Simulation summary

Formula	Functional	Remark	Adatom adsorption energy, E_ads = E(slab+atom) − E(slab) − E(atom) [eV]
isolated Mn adatom on Ti(0001) under 1.5% biaxial compressive strain	DFT-PBEsol	the same calculation in r2SCAN+rVV10 missed its lab check on metal adatoms; the adatom is metastable, as it's lower once it enters or rearranges the surface; the program warned about an electronic state; functionals disagree on its spin	-3.755
lone W atom adsorbed on Ta(110) with both in-plane lattice constants expanded by 1.5%	DFT-PBEsol	the same calculation in r2SCAN+rVV10 missed its lab check on metal adatoms	-7.350
isolated Na adatom on an h-BN monolayer	HSE06+D3(BJ)//r²SCAN+rVV10	the same calculation in r2SCAN+rVV10 missed its lab check on metal adatoms	-0.313
lone rhodium adatom on monolayer MoSe2	rev-vdW-DF2	the same calculation in r2SCAN+rVV10 missed its lab check on metal adatoms	-3.002
single Pt atom adsorbed on Zr(0001)	DFT-PBEsol	the same calculation in r2SCAN+rVV10 missed its lab check on metal adatoms	-7.866
single W adatom on the Cu(100) surface whose outermost layer is one-quarter Cr	DFT-PBEsol	the same calculation in r2SCAN+rVV10 missed its lab check on metal adatoms; the adatom is metastable, as it's lower once it enters or rearranges the surface; functionals disagree on its spin; the added element's arrangement is assumed	-5.756
single Cu adatom on the Al(111) surface whose outermost layer is one-quarter Mn	r²SCAN+rVV10	this method missed its lab check on metal adatoms; the adatom is metastable, as it's lower once it enters or rearranges the surface; the adatom is partly embedded, or the surface buckles under it; the added element's arrangement is assumed	-2.882
a single V adatom on V(110)	RPBE	the same calculation in r2SCAN+rVV10 missed its lab check on metal adatoms; functionals disagree on its spin; the slab's magnetism may be an artefact	-4.122
single Sb atom adsorbed on Mg(0001)	DFT-PBEsol	not checked against measurements	-3.363
single F adatom on bare CoSi2(111), ending in a Si-Co-Si trilayer	r²SCAN+rVV10	not checked against measurements	-4.886
In/RuAl(110) (single adatom, bare surface)	RPBE	the same calculation in r2SCAN+rVV10 missed its lab check on metal adatoms	-2.702
a single Cl adatom on bare InP(110)	r²SCAN+rVV10	not checked against measurements	-2.532
a single In adatom on W(211)	RPBE	the same calculation in r2SCAN+rVV10 missed its lab check on metal adatoms	-3.099
single Ti atom adsorbed on Nb(110)	DFT-PBEsol	the same calculation in r2SCAN+rVV10 missed its lab check on metal adatoms; functionals disagree on its spin	-5.011
single Sn atom adsorbed on Hf(0001)	r²SCAN+rVV10	this method missed its lab check on metal adatoms; the slab's magnetism may be an artefact	-4.436
lone gold adatom on monolayer MoTe2	r²SCAN+rVV10	this method missed its lab check on metal adatoms	-1.392
single H atom adsorbed on Mo(100)	RPBE	not checked against measurements	-2.928
a single In adatom on bare Si(100), with buckled dimers (p(2×2))	DFT-PBEsol	the same calculation in r2SCAN+rVV10 missed its lab check on metal adatoms	-2.889
isolated Pd adatom on a 1T-PtS2 monolayer	HSE06+D3(BJ)//r²SCAN+rVV10	the same calculation in r2SCAN+rVV10 missed its lab check on metal adatoms	-2.223
a single Na adatom on Rh(111)	DFT-PBEsol	the same calculation in r2SCAN+rVV10 missed its lab check on metal adatoms	-2.580
single Ir atom adsorbed on Ag(110)	RPBE	the same calculation in r2SCAN+rVV10 missed its lab check on metal adatoms; the adatom is metastable, as it's lower once it enters or rearranges the surface; functionals disagree on its spin	-3.620
lone titanium adatom on monolayer WSe2	rev-vdW-DF2	the same calculation in r2SCAN+rVV10 missed its lab check on metal adatoms; a closer site of lower spin may have been missed	-1.773
a single Ru adatom on Ni(111) under 1.5% of biaxial compression	r²SCAN+rVV10	this method missed its lab check on metal adatoms	-4.569
single W adatom on the Ru(0001) surface whose outermost layer is one-quarter Au	DFT-PBEsol	the same calculation in r2SCAN+rVV10 missed its lab check on metal adatoms; the added element's arrangement is assumed	-7.749